According to vdW-DF-cx, a sheet of Sc2Ge2S5 (P-3m1) (1 layer) has a conduction band minimum below the vacuum level of 4.92 eV. At the LDA level, BiYO2Te (#107) shows a volume per atom of 18.6 Å³ per atom. At the PBEsol level, PdPtTe2 (#164) shows an a of 4.183 Å and a unit-cell edge length c of 5.599 Å. According to SevenNet-l3i5 (machine-learned potential), a neutral N-on-C antisite defect in In4CN3 (#221) (32-atom cell, chemical potentials of the pure elements) has a formation energy of -2.43 eV.